First-principles data

YF3(010), reaction Y* + 3 F* + 3 Ga(NMe2)3(g) → Y vacancy + Y(NMe2)3(g) + 3 GaF(NMe2)2(g) at a top Y atom (originally bonded to 8 F), 1.66 nm² cell
functional: ωB97M-V//r²SCAN+rVV10
remark: r2SCAN+rVV10 missed its lab check on which materials etch
total reaction energy per atom removed: 8.99 eV